Q: What does DFT-HSE06 give for ZnO [F-43m]?
A: The calculated band gap is 2.43 eV.
When ZnO (F-43m) is measured, the band gap is 3.27 eV (zinc blende).

Q: What does r2SCAN+rVV10 give for tetragonal Rb2O (rubidium monoxide) [No. 136]?
A: The formation energy is -1.04 eV/atom.
When Rb2O (Fm-3m) is measured, the formation enthalpy is -78.9 kcal/mol (marked doubtful in source).

Q: What does DFT-r2SCAN give for triclinic Li14Zn12N13 [No. 1]?
A: The bulk modulus is 123 GPa.

Task: estimate the DFT-r2SCAN result for cubic Zr4C3O [No. 221].
Answer: formation energy -1.49 eV/atom

Task: estimate the DFT-PBEsol result for tetragonal Pr2Y3Pt2Bi [No. 121].
Answer: formation energy -0.88 eV/atom

Q: What does r2SCAN+rVV10, against HSE06's band edges give for interstitial H in Cs3GeTe3 [C2/c]?
A: The defect's donor level, below the conduction-band bottom is 0.91 eV, the defect's acceptor level, above the valence-band top is 1.44 eV and the defect's deepest level, from the nearer band edge is 0.91 eV.

Task: estimate the DFT-r2SCAN result for tetragonal ZrAs2 (zirconium diarsenide) [No. 129].
Answer: mean surface energy of the equilibrium shape 0.92 J/m², share of the equilibrium shape on its main form of face 44 %, flatness of the equilibrium shape 1.11, elongation of the equilibrium shape 1, sphericity of the equilibrium shape 0.93 and formation energy of a 5 nm particle -0.792 eV per atom

Task: estimate the DD-r2SCANH with spin-orbit coupling result for Li3AgBi4Se8 [R-3m].
Answer: calculated band gap 0.96 eV

Task: estimate the r2SCAN+rVV10 result for orthorhombic MgIrIn [No. 70].
Answer: formation energy -0.32 eV/atom

Q: What does r2SCAN+rVV10 give for the (121) surface plane of orthorhombic Yb3SiO [No. 62]?
A: The work function is 2.89 eV.

Task: estimate the r2SCAN+rVV10 result for monoclinic ZrIBr2 [No. 5].
Answer: formation energy -1.39 eV/atom

Task: estimate the DFT-r2SCAN result for the (11-21) surface plane of trigonal Li9Co8Al19 [No. 162] (no spin).
Answer: surface energy 1.36 J/m2

Task: estimate the DFT-HSE06 result for monoclinic Cs4Bi2O5 [No. 11].
Answer: calculated least direct gap 3.32 eV

Task: estimate the HSE06+D3 result for triclinic GaClF2 [No. 2].
Answer: calculated band gap 4.63 eV

Q: What does an optimally tuned hybrid with spin-orbit coupling give for rhombohedral Mg3SiTe [No. 166]?
A: The calculated band gap is 1.19 eV.

Q: What does r2SCAN+rVV10 give for the (0001) surface plane of hexagonal GeS (germanium monosulfide) [No. 186]?
A: The surface energy is 0.09 J/m2.

Q: What does DFT-r2SCAN give for tetragonal Ru2Nb3O10 [No. 136]?
A: The formation energy is -2.31 eV/atom.

Task: estimate the r2SCANh result for CuPt-ordered In0.5Ga0.5P.
Answer: volume 22.8 Å³/atom

Q: What does DFT-r2SCAN give for the (100) surface plane of orthorhombic Ru2IrPt2Au2 [No. 62]?
A: The adsorption energy of F by r2SCAN is 1.33 eV.

Q: What does r2SCAN+rVV10 give for cubic BaMg3ZnTe5 [No. 198]?
A: The net magnetic moment is 0.00 μB/atom.

Q: What does DFT-r2SCAN give for orthorhombic DyRuSi2 [No. 71]?
A: The volume is 17.6 Å³/atom.

Q: What does DFT-r2SCAN give for tetragonal RbGa2TiSbO8 [No. 84]?
A: The formation energy is -2.23 eV/atom.

Task: estimate the DFT-r2SCAN result for a neutral vacancy on the oxygen sublattice (V(O)) in cubic Tl3Al5O12 [No. 230] (O-rich).
Answer: formation energy 3.92 eV

Task: estimate the r2SCAN+rVV10 result for tetragonal La4Se [No. 129].
Answer: formation energy -0.83 eV/atom

Q: What does DFT-r2SCAN give for the (10-1) surface plane of monoclinic ordered Sr0.5Ca0.5O2 [No. 5]?
A: The ionization energy is 4.72 eV.

Task: estimate the DFT-r2SCAN result for anhydrous carnotite (KUVO6).
Answer: shear modulus 19 GPa and Young's modulus 49 GPa

Q: What does r2SCANh give for tetragonal Be5CN2 [No. 119]?
A: The volume is 6.8 Å³/atom.

Q: What does DFT-r2SCAN give for Ir2CuP2Br [I4/mmm]?
A: The net magnetic moment is 0.00 μB/atom.

Task: estimate the DFT-HSE06 result for orthorhombic ordered Hg0.25Cd0.75O [No. 31].
Answer: calculated least direct gap 0.60 eV

Task: estimate the DFT-r2SCAN result for rhombohedral V3Cd4C2 [No. 166].
Answer: calculated band gap 0.00 eV

Task: estimate the DFT-r2SCAN result for Pd3Se8 [R-3].
Answer: shear modulus 12 GPa and Young's modulus 35 GPa

Task: estimate the the study of adsorption in HSE06+D4 (starting from r2SCAN's structures) result for the (011) surface plane of orthorhombic RuP (ruthenium monophosphide) [No. 62].
Answer: adsorption energy of H by HSE06+D4 -0.55 eV